Relaxed structures from a DFT study of an ordered monolayer of the carboxylic acid C12H25NO2 (R-COOH → RCOO* + H*, R = 11-aminoundecyl, H* on a surface anion) on bare rutile TiO2(110)

They can include metastable forms, forms that only their symmetry keeps from distorting, and reference structures, such as a clean host or a free molecule. Many lattices were held, and may come from another functional. Learned potentials proposed many of the starting structures, and made any amorphous part.

A slab (12 C, 29 H, 1 N, 28 O and 12 Ti atoms), relaxed in rev-vdW-DF2 with the first 18 atoms held:
82
Lattice="4.7614 3.4867 0 -3.8299 5.23 0 0 0 48" pbc="T T F"
H -3.136 5.734 1
H -0.756 7.477 1
H -0.01 4.998 1.433
H 2.371 6.741 1.433
O -1.346 6.812 1.391
O 1.035 8.555 1.391
O -1.915 2.615 2.001
O 0.466 4.358 2.001
Ti 0 0 3.27
Ti 2.381 1.743 3.27
O 0.441 1.895 3.27
Ti -0.725 3.487 3.27
O 2.821 3.639 3.27
O -1.89 5.078 3.27
Ti 1.656 5.23 3.27
O 0.491 6.821 3.27
O -1.915 2.615 4.538
O 0.466 4.358 4.538
O -3.824 5.227 5.312
O -1.427 6.978 5.312
Ti -1.903 2.615 6.544
O -1.468 4.507 6.535
Ti -2.62 6.102 6.534
O 0.031 2.456 6.554
O 2.423 4.207 6.579
O 0.92 6.256 6.566
Ti -0.239 7.847 6.552
Ti 0.471 4.356 6.682
O -3.791 5.223 7.876
O -1.449 6.963 7.865
O -1.893 2.663 8.543
O 0.427 4.368 8.556
O 2.824 3.674 9.73
Ti -0.015 0.056 9.8
Ti 2.397 1.768 9.783
Ti 1.698 5.301 9.835
O 0.481 6.813 9.828
O 0.451 1.904 9.932
Ti -0.806 3.485 9.945
O -1.878 5.115 9.978
O 2.83 6.082 11.073
O 0.53 4.319 11.201
O 2.569 2.102 11.829
O 4.479 3.324 11.828
H 1.007 3.665 11.757
C 3.561 2.668 12.424
H -2.077 4.28 13.408
H 0.974 5.902 13.525
C -0.167 7.718 13.908
H -1.172 2.108 14.096
H 2.696 2.107 14.268
C 0.964 6.728 14.261
H 3.867 3.462 14.38
C -2.406 3.862 14.377
H 0.517 3.817 14.642
C -1.405 2.831 14.901
H -2.458 4.708 15.09
H 0.709 6.272 15.233
C -0.109 3.416 15.462
H 0.997 1.567 15.623
H 2.867 5.741 15.712
H -0.356 4.283 16.106
H 2.516 3.558 16.197
C 0.691 2.403 16.282
C 1.929 3.001 16.948
H -0.85 6.345 16.913
H 0.034 1.96 17.054
H 0.864 8.158 17.117
C -0.998 7.191 17.613
H 1.622 3.753 17.699
H 1.379 5.829 17.949
H -1.609 4.074 18.017
C 0.369 7.745 18.017
H -1.509 6.763 18.497
C 1.282 6.687 18.638
H 4.067 3.371 18.706
C -2.081 3.723 18.951
N -1.231 2.656 19.502
H -0.273 2.991 19.637
H -2.164 4.611 19.614
H 0.82 6.293 19.566
H -1.575 2.366 20.422
